{"formula": "InS", "case": "two-dimensional crystal, isotropic in-plane strain of +2.4%", "xc": "GGA-PBEsol", "strain energy [meV/atom]": 7.619, "avg. in-plane σ_2D (tension > 0) [N/m]": 1.795}
{"formula": "TiGe2O6", "sg": "No. 5", "case": "(010) plane strained biaxially by -1%", "xc": "GGA-PBE", "calculated VBM–CBM gap [eV]": 4.02}
{"formula": "Ti2SnBa3O9", "sg": "No. 65", "xc": "PBE+U", "remark": "doubtful", "electron band mass [m_0]": 1.47}
{"formula": "rutile MgF2", "sg": "No. 136", "case": "(001) plane strained biaxially by -1.2%", "xc": "GGA-PBEsol", "lattice parameter a [Å]": 4.583, "unit-cell parameter c [Å]": 3.087, "mass per unit volume [g cm⁻³]": 3.191, "mean nearest-neighbour distance [Å]": 1.968, "shortest Mg–X distance (X in the first shell) [Å]": 1.968, "longest Mg–X distance (X = first-shell neighbor) [Å]": 2.001, "experiment": "unstrained MgF2 (P42/mnm): density 3.18 g/cm³ (Irtran-1); unstrained MgF2 (rutile, P42/mnm): a = 4.64, c = 3.06 Å"}